First-principles data

With r2SCAN, we obtain for ordered SrZr0.5Ti0.5O3 [P4/mmm] a conduction-band effective mass of 0.65 m_e. Calculations on CdCl2 [R-3m] with PBE+D3(BJ) yield a conduction-band effective mass of 0.38 m_e. Calculations on AlGa3In2P6 [Cm] with mBJ yield a conduction-band effective mass of 0.27 m_e. Calculations on CuK2Sb [Cmcm] (-1% biaxial strain parallel to (001)) with PBEsol yield a conduction-band effective mass of 0.42 m_e. Calculations on Li2PdP2O7 [Imma] (+2.25% uniaxial strain along [100]) with PBE yield a conduction-band effective mass of 3.50 m_e. With GLLB-SC, we obtain for Al4P3As [Cm] (-1.2% uniaxial strain along [010]) a conduction-band effective mass of 0.33 m_e. Calculations on AsBeLi [P4/nmm] (-2% [100] uniaxial strain) with GLLB-SC yield a conduction-band effective mass of 0.32 m_e. With rev-vdW-DF2, we obtain for fergusonite YNbO4 [C2/c] (remark: doubtful) a conduction-band effective mass of 1.37 m_e. Calculations on Na2O4S [Cmcm] with optB88-vdW yield a conduction-band effective mass of 0.53 m_e. With PBEsol, we obtain for Cs2O12SrV4 [P4/mmm] (+1.5% [001] uniaxial strain) a conduction-band effective mass of 2.22 m_e. Calculations on N8Si5Ti [R-3m] with PBE yield a conduction-band effective mass of 0.65 m_e. Calculations on HfGeSi2O8 [I-4m2] with LDA yield a conduction-band effective mass of 0.36 m_e. Calculations on rosiaite-type O6PbSb2 (+1.6% biaxial strain parallel to (10-10)) with rev-vdW-DF2 yield a conduction-band effective mass of 0.38 m_e. With r2SCAN, we obtain for Ga4TeSeS2 [P3m1] a conduction-band effective mass of 0.15 m_e. With PBEsol, we obtain for cubic BaO3Ti (-2.4% biaxial strain in (001), no Poisson relaxation) a conduction-band effective mass of 0.55 m_e. In experiments on unstrained BaO3Ti (phase not stated), the electron mass is 10 m_e (smallest effective mass, slightly oxygen-deficient). With RPBE, we obtain for HfO8Si2Sn [Pmmm] a conduction-band effective mass of 0.28 m_e. With PBE+U, we obtain for CdMnSeTe [R3m] (-1% [0001] uniaxial strain) (remark: not the ground state) a conduction-band effective mass of 0.09 m_e. Calculations on PbGeBr4 [C2/m] with GLLB-SC (remark: doubtful) yield a conduction-band effective mass of 0.46 m_e. With PBEsol, we obtain for BaCaHfZrO6 [I-4] a conduction-band effective mass of 0.94 m_e. With rev-vdW-DF2, we obtain for O6SnSr2Ti [P4/m] (-2.25% biaxial strain parallel to (110)) a conduction-band effective mass of 0.45 m_e. Calculations on rutile (O2Ti) with r2SCAN (remark: doubtful) yield a conduction-band effective mass of 0.88 m_e. As measured, O2Ti (anatase, I41/amd) has an electron mass of 1 m_e (smallest effective mass, slightly oxygen-deficient). With revPBE, we obtain for TaO2H [P4/mmm] (on the lattice of TaO2F) (remark: doubtful) a conduction-band effective mass of 0.56 m_e. Calculations on ordered Mg0.5Cd0.25Zn0.25O [I4/mmm] with PBE+D3 yield a conduction-band effective mass of 0.22 m_e. Calculations on Sr2ScNbO6 [P4/mmm] with PBE (remark: doubtful) yield a conduction-band effective mass of 0.42 m_e.